Computed values

Crystal & Symmetry & System & Functional & Remark & Result \\
\hline
Ta3V4 & I4/mmm & - & GGA-PBEsol & - & lowest zone-center optical phonon frequency (negative if imaginary) 43.77 1/cm \\
Y3ZrIr2Rh2 & P4mm & - & SCAN & doubtful: it includes the strain energy of another functional's geometry & enthalpy of formation -0.96 eV atom⁻¹ \\
C4H3As3 & Pc & - & DD-RSH-CAM & - & calculated min. direct gap 3.762 eV \\
HfMnPt2 & P4/mmm & - & SCAN+rVV10 & - & DOS near EF (about ±0.2 eV) 0.467 states/eV per atom; average vF 4.273 10⁵ m/s; spin polarization P close to the Fermi level -83.18 %; largest atomic spin magnetic moment 3.292 μB \\
Ta3MoN2 & P3m1 & biaxial ε∥ = +1.5%, (0001) plane & HISS+SOC & - & calculated Eg 0.00 eV \\
Ti5Ir6Al & Immm & - & MACE-MPA-0 (machine-learned potential) & - & lowest zone-center optical phonon frequency (negative if imaginary) 63.96 1/cm \\
Ag4Si2TeSe5 & Cm & - & r²SCAN & - & calculated min. direct gap 0.350 eV \\
NaCdCO3F & P-6m2 & - & SevenNet-0+D3(BJ) (machine-learned potential) & - & cell volume per atom 13.4 Å³/atom \\